DFT results

crystal  space group  theory  result
trigonal Cu2SrBaAs2  P-3m1  HSE06  elastic constant C44 36.30 GPa; Poisson's ratio (Hill average) 0.207; longitudinal speed of sound in a polycrystal 4.392 km/s; transverse speed of sound in a polycrystal 2.669 km/s; elastic Debye temperature 304.7 K
MgHgZn2S4  P3m1  PET-OMat-S (machine-learned potential)  elastic constant C44 19.80 GPa; Poisson's ratio (Hill average) 0.326; longitudinal speed of sound in a polycrystal 4.486 km/s; transverse speed of sound in a polycrystal 2.277 km/s; elastic Debye temperature 269.1 K
defect chalcopyrite magnesium gallium selenide  -  SevenNet-0 (machine-learned potential)  elastic constant C44 24.64 GPa; highest zone-centre vibration of the computed cell 251.7 cm⁻¹; Poisson's ratio (Hill average) 0.277; longitudinal speed of sound in a polycrystal 3.608 km/s; transverse speed of sound in a polycrystal 2.004 km/s; elastic Debye temperature 223.7 K
tetragonal Ag4Mg2EuSr5  I4/mmm  SevenNet-l3i5 (machine-learned potential)  elastic constant C44 12.34 GPa; Poisson's ratio (Hill average) 0.283; longitudinal speed of sound in a polycrystal 2.992 km/s; transverse speed of sound in a polycrystal 1.645 km/s; elastic Debye temperature 170.4 K